First-principles data

formula & system & functional & remark & intrinsic-atomic-orbital (IAO) charge of O (ground state) [e] \\
\hline
SiO₂ on (11̄00)-oriented SiC (4H polytype) & O atom (bonded to 2 Si at 1.64 to 1.75 Å with an angle of 106°; 3.0 Å from the defect's centre; 2.1 Å into the amorphous SiO2 from the interface) at interstitial H (charge -1; 1.2 Å into the amorphous SiO2 from the interface) in a stack & HSE06 & one small model of the interface; its carriers may lie in a trap of the stack's own; atoms move off their sites; the H stays a proton, with its electrons on the stack's own atoms & -0.91 \\
Si₃N₄ capped with SiO₂ & O atom (bonded to 2 Si at 1.61 Å with an angle of 150°; 4.3 Å from the defect's centre; 3.8 Å into the amorphous SiO2 from the interface) at a Si dangling bond (backed by two N and one O) with added O (charge 0; spin moment 1 μB; at the interface) in a stack & HSE06 & one small model of the interface; a lower structure may be missing & -0.91 \\
SiO2 on Si(001) under 1.5% biaxial tension & O atom (bonded to 2 Si at 1.64 to 1.66 Å with an angle of 143°; 1.1 Å from the defect's centre; 2.2 Å into the Si from the interface) at a Si vacancy (charge +2; 2.1 Å into the Si from the interface) in a stack & HSE06 & one small model of the interface; atoms move off their sites & -0.89 \\
monoclinic HfO₂(001)/amorphous SiO₂ stack & O atom (bonded to 3 Hf at 2.05 to 2.12 Å; 0.3 Å from the defect's centre; 3.1 Å into the monoclinic HfO2 from the interface) at an O vacancy (charge +2; 3.4 Å into the monoclinic HfO2 from the interface) in a stack & HSE06 & one small model of the interface; atoms move off their sites; the defect has rebonded away from its first site & -0.77 \\
Al₂O₃ on InGa₃Zn₂O₈ (both amorphous) & O atom (bonded to 1 Al at 1.81 Å, 1 Ga at 1.82 Å and 1 In at 2.24 Å; 1.9 Å from the defect's centre; 0.6 Å into the amorphous InGa3Zn2O8 from the interface) at an O vacancy (charge +2; 0.2 Å into the amorphous InGa3Zn2O8 from the interface) in a stack & HSE06 & one small model of the interface; includes a wider rearrangement of the stack & -0.83 \\